Within N12, FePt5 intermetallic [Cmmm] (spins alternating (110) planes) (remark: doubtful: it includes the strain energy of another functional's geometry) is found to have an E − E_FM (reference started ferromagnetic) of 35.35 meV per Fe atom. Within r2SCAN, ScFeSb [P63mc] (no spin) (remark: doubtful: it includes the strain energy of another functional's geometry) is found to have an E − E_FM (reference started ferromagnetic) of 558.9 meV per Fe atom. Fe2Ga2O5 (iron gallium oxide) [P-3m1] (no spin) was studied in LDA (remark: doubtful: it includes the strain energy of another functional's geometry), where its E − E_FM (reference started ferromagnetic) equals 603.8 meV per Fe atom. Within rSCAN, BaFePtO6 (barium iron platinum oxide) [P-31c] (spins alternating (0001) planes) (remark: doubtful: it includes the strain energy of another functional's geometry) is found to have an E − E_FM (reference started ferromagnetic) of 24.12 meV per Fe atom. Within SOGGA, Fe12GaGe3 (iron gallium germanide) [Imm2] (spins alternating (010) planes) (remark: doubtful: it includes the strain energy of another functional's geometry) is found to have an E − E_FM (reference started ferromagnetic) of 108.1 meV per Fe atom. Within LDA, Nb3WFe2 intermetallic [P4/mmm] (spins alternating (110) planes) (remark: doubtful: it includes the strain energy of another functional's geometry) is found to have an E − E_FM (reference started ferromagnetic) of -8.52 meV per Fe atom. Within LDA (VWN), FeB [Pnma] (spins alternating (010) planes) (remark: doubtful: it includes the strain energy of another functional's geometry) is found to have an E − E_FM (reference started ferromagnetic) of 57.97 meV per Fe atom.